Calculated properties

Within PET-OMat-S (machine-learned potential), Ag2Cu2Rh3 [Amm2, orthorhombic] is found to have a GH of 59.49 GPa, a VRH Young's modulus of 157.6 GPa, a highest Γ-point phonon frequency of the simulation cell of 234.6 1/cm, an energy relative to the ordered Cmcm structure of -11.91 meV atom⁻¹, a Poisson's ratio (Hill) of 0.325 and an isotropic aggregate VP of 4.646 km s⁻¹.

Within r2SCAN meta-GGA, MnCu2Sn [I4/mmm] (remark: not the ground state) is found to have a magnetization M of 0.00 μB/atom. In experiments on MnCu2Sn (Fm-3m), the saturation moment per atom is 1.02 μB (printed as average moment per Mn atom).